compound, system, functional, remark, result
"AsH3 adsorbed on TiN(111), with a full layer of NH in the places of the next N", "coverage 1.08 per nm², intact", r²SCAN+rVV10, an idealized termination, "adsorbate charge state from Bader charge analysis (net charge, electron gain negative) 0.00 e; Δφ upon adsorption 0.04 eV"
CHCHCC adsorbed on Al/Rh-terminated RhAl(110), -, rev-vdW-DF2, -, sum of net atomic Bader charges over the adsorbate -1.27 e; ΔΦ upon adsorption (1 adsorbate per 1.01 nm²) -0.40 eV; maximum harmonic vibrational wavenumber of the adsorbate 3031 cm⁻¹
NH2NH adsorbed on Ru(0001) precovered with 9.8 F per nm², 1.02 nm² cell, rev-vdW-DF2, -, sum of net atomic Bader charges over the adsorbate 0.01 e; work function shift upon adsorption -0.93 eV; maximum harmonic vibrational wavenumber of the adsorbate 3244 cm⁻¹
CNCO on the (0001) surface of cobalt, -, rev-vdW-DF2, -, sum of net atomic Bader charges over the adsorbate -0.45 e; ΔΦ upon adsorption (1 adsorbate per 0.85 nm²) 0.11 eV; maximum harmonic vibrational wavenumber of the adsorbate 2315 cm⁻¹